Computed values

Within a mean-field microkinetic model on rev-vdW-DF2 (worse than guessing on published processes), thermal ALD of TiSi2 on Si-terminated C49-TiSi2(021) (axes a < c < b) from Ti(N(CH3)2)4, then SiH2Cl2 (doses: 10 Pa for 2 s then 100 Pa for 10 s, with 5 s purges) (remark: this model missed its lab check; the model has no sink for the precursor's carbon, so any that stays limits growth; no growth of TiSi2, with solid Si3N4 favoured; that may be false, as this functional puts deposition too far uphill; not yet steady) is found to have a net GPC (Si, 300 °C) of 0.00 atoms/nm² and a net GPC (Ti, 300 °C) of 0.00 atoms/nm².